{"formula": "hexagonal La2O3", "case": "fluorine-yttrium pair (F_O–Y_La), lowest formation energy configuration for each q", "xc": "DD-r2SCAN", "remark": "not checked against measurements", "Ω_rel for q = +1 with EF at the valence-band maximum [Å3]": -4.3, "relaxation volume ΔV_rel of the +1 charge state, Fermi energy at the conduction band edge [Å3]": -3.9, "sensitivity of the defect formation energy to biaxial tensile strain in the (001) plane, charge state +1, electron chemical potential at the VBM [meV/%]": 45, "rate of change of the formation energy with uniaxial-stress tensile strain along [100], q = +1, Fermi energy at the valence band edge, lowest value over orientations [meV/%]": 4, "strain coefficient of the formation energy (tension positive) for uniaxial loading along [100] with free lateral relaxation, most positive over orientations, charge +1, Fermi level at EV [meV/%]": 17}
{"formula": "adsorbate-free Cu(111)", "case": "reaction Ni(CO)4 → Ni(CO)3* + CO* (dissociative adsorption), 0.88 nm² supercell", "xc": "r2SCAN+rVV10", "R(Ni-C) in the transition-state geometry, bond broken [Å]": 2.40, "lower-bound estimate of the transition structure's imaginary frequency [cm⁻¹]": 150}
{"formula": "aqueous-phase reaction [TiO(H2O)5]²⁺ + C2H8O7P2 → [Ti(C2H8O7P2)(OH)2(H2O)2]²⁺ + 2 H2O", "case": "ligand, in any protonation state: 1-hydroxyethane-1,1-diphosphonate", "xc": "r2SCAN-D4/SMD//B3LYP-D4 with 12 explicit outer waters", "remark": "not checked against measurements, and ωB97M-V/SMD's mean absolute error on binding constants is 2.5 log units; a species often fell apart among outer waters", "log10 equilibrium constant (25 °C)": 7.0}
{"formula": "adsorbed N2 on bare Pt(111)", "case": "adsorbed without dissociation, 0.94/nm²", "xc": "rev-vdW-DF2", "remark": "the same calculation in r2SCAN+rVV10 missed its lab check", "E_slab+ads − E_slab − E_ads,free [eV]": -0.28}
{"formula": "interstitial H near the interface of Al2O3 on Si(001)", "case": "0.8 Å into the Si from interface 1, the upper (001) face of Si against Al2O3, bonded to 1 O at charge +1, bonded to 1 Si at charge -1", "xc": "TASK", "remark": "one site in one model; shallow levels aren't counted; its depth differs with its charge", "stable defect charge state q from VBM to CBM of Si [e]": 1}
{"formula": "interstitial H near the interface of amorphous Al2O3 on SnO(001)", "case": "4.9 Å from interface 2 in a-Al2O3, bonded to 1 O for q = +1 and to 2 Al for q = -1", "xc": "HISS", "remark": "one site in one model; one charge is only metastable; the same calculation in HSE06 missed its lab check", "(+1/0) charge transition level above the VBM of SnO [eV]": 1.84}
{"formula": "GaN", "case": "interstitial tungsten (W_i), charge +1, spin 1/2, about Cs symmetry, nucleus: W with 3 N at 1.81 to 2.16 Å and 4 Ga at 2.34 to 2.71 Å, part of the defect and with the most spin", "xc": "HSE", "remark": "transition-metal guests' couplings missed their lab check; the orbital term is left out, and may be large; the isotropic part lacks core polarization; in a test radical the isotropic part was over 25% off the all-electron value", "b(¹⁸³W) (hyperfine tensor with A∥ = a + 2b) [MHz]": 11.0}
{"formula": "β-Si3N4(0001) termination carrying 6.0 NH2 + 6.0 NH per nm²", "case": "O atom (in Cl2OV; bonded to V) of the adsorbed product of the step N-H* + VOCl3 → N-VOCl2* + HCl, at a coverage of 0.67/nm²", "xc": "r2SCAN ΔSCF on r2SCAN+rVV10 geometries", "remark": "not checked against measurements; the product may have lower forms; less sure, as electrons probably drifted into a level that the hole pulls down", "O 1s XPS chemical shift referenced to the O atom bonded to V in the free VOCl3 molecule [eV]": -3.44, "final-state component ΔE_final of the O 1s shift from O bonded to V in VOCl3 gas [eV]": -1.50}
{"formula": "ABC-type thermal ALD of Rh on Rh(100) (A = [RhCl(CO)2]2, B = O2, C = H2)", "case": "doses: 10 Pa for 2 s then 100 Pa for 10 s then 100 Pa for 10 s, with 5 s purges", "xc": "a mean-field microkinetic model on r2SCAN+rVV10//rev-vdW-DF2 (worse than guessing on published processes)", "remark": "this model missed its lab check; the model has no sink for the precursor's carbon, so any that stays limits growth; no sign that the precursor is stable; saturation is unsure, as dense layers rebuild the surface", "highest temperature of the ALD window, scanned from 50 to 400 °C [°C]": 300}
{"formula": "HCOOH(a) → COOH(a) + H(a) on the Ir(211) surface with a preadsorbed fluorine density of 12.8 atoms/nm²", "case": "supercell area of 1.09 nm²", "xc": "rev-vdW-DF2", "remark": "this method missed its lab check on clean surfaces' barriers; the layer rearranges into a higher form than its reference, and a lower one may exist", "activation energy from the adsorbed reactant [eV]": 1.39, "Ea of the reverse step, with the products adsorbed apart as the reference [eV]": 1.43}
{"formula": "protolytic elimination of CH4 from W(CH3)6 + HBr to form W(CH3)5Br in the gas phase", "xc": "r2SCAN-D4//ωB97X-D3(BJ)", "remark": "the same calculation in ωB97M-V missed its lab check on activation energies", "singlet TS enthalpy relative to isolated reactants (T = 298 K) [kJ mol⁻¹]": 24.4}
{"formula": "HfZrO4", "sg": "Pc", "case": "Al on Hf's site next to C on O's site, polar orthorhombic phase, Hf and Zr in alternate (001) planes, charge 0, spin 1/2, on the O site with 2 Hf and 1 Zr at a mean 2.11 Å, about C1 symmetry, nucleus: O with 1 C at 1.47 Å, 1 Hf at 2.11 Å and 2 Zr at 2.25 to 2.78 Å, 1.47 Å from the atom with the most spin", "xc": "r2SCAN on HSE06 geometries", "remark": "in a test radical the isotropic part was over 25% off the all-electron value", "isotropic ¹⁷O hyperfine constant A_iso [MHz]": -17.3, "anisotropic ¹⁷O hyperfine coupling constant b (A∥ = a + 2b) [MHz]": -10.1}